Simulation summary

Task: estimate the r2SCAN result for L12 TiAl3 (#221).
Answer: cell volume per atom 15.5 Å³ per atom

Q: What does r2SCAN give for ZrIrSi (#189)?
A: The cell volume per atom is 16.0 Å³ per atom.

Q: What does PBEsol give for Mg4Sc5Ni (#123)?
A: The cell volume per atom is 21.3 Å³ per atom.

Q: What does Stillinger-Weber (force field) give for Cd3ZnSSe3 (#156) (+1.5% strain applied along the [1-100] axis)?
A: The cell volume per atom is 25.7 Å³ per atom.

Q: What does r²SCAN+rVV10 give for Mn5Ru (#38)?
A: The cell volume per atom is 10.9 Å³ per atom.

Q: What does r2SCAN give for Ge4SeSTe2 (#82)?
A: The cell volume per atom is 26.7 Å³ per atom.

Task: estimate the LDA result for BaZrIrAl (F-43m).
Answer: cell volume per atom 19.7 Å³ per atom

Task: estimate the SOGGA result for AgCuAl2S4 (#121) (under 5 GPa).
Answer: cell volume per atom 18.1 Å³ per atom

Task: estimate the PET-OMAD-S (machine-learned potential) result for Au8AgPb2 (#12).
Answer: cell volume per atom 19.6 Å³ per atom

Task: estimate the BLYP result for AuSn2Bi (P4/mmm).
Answer: cell volume per atom 28.6 Å³ per atom

Task: estimate the HSE06 result for MgBeZn4S6 (#8).
Answer: cell volume per atom 19.3 Å³ per atom

Task: estimate the rev-vdW-DF2 result for BS (#164).
Answer: cell volume per atom 13.7 Å³ per atom

Task: estimate the PBEsol result for Ca2AuO2I (#166) (-0.75% isotropic strain within the (10-10) plane).
Answer: cell volume per atom 20.7 Å³ per atom

Q: What does rev-vdW-DF2 give for CuP2VS6 (#13) (remark: not the ground state)?
A: The cell volume per atom is 18.8 Å³ per atom.

Q: What does PET-OMat-S (machine-learned potential) give for Nb3W5 (#229) (-1.2% isotropic strain within the (001) plane)?
A: The cell volume per atom is 16.6 Å³ per atom.

Task: estimate the SevenNet-l3i5 (machine-learned potential) result for Sr2TiPt4Ga3 (#115).
Answer: cell volume per atom 20.3 Å³ per atom

Q: What does rMS-RPBEl give for RbSc2TlSe4 (#187)?
A: The cell volume per atom is 27.9 Å³ per atom.

Task: estimate the r²SCAN+D3(BJ) result for TiSn2S6 (R-3).
Answer: cell volume per atom 22.0 Å³ per atom

Task: estimate the LAK result for Li9NS3 (#221).
Answer: cell volume per atom 12.8 Å³ per atom

Q: What does PBEsol give for ScZr4TiGe4 (P4/m)?
A: The cell volume per atom is 18.5 Å³ per atom.

Q: What does r2SCAN give for Ta4Au (#69)?
A: The cell volume per atom is 17.9 Å³ per atom.

Task: estimate the vdW-DF-C09 result for Ni3In2Te2 (C2/m) (+1% biaxial strain in the (100) plane).
Answer: cell volume per atom 19.4 Å³ per atom

Q: What does PBEsol give for V3Mo4 (I4/mmm)?
A: The cell volume per atom is 14.2 Å³ per atom.

Q: What does HSE06+D3 give for PbH3Br (#36)?
A: The cell volume per atom is 20.3 Å³ per atom.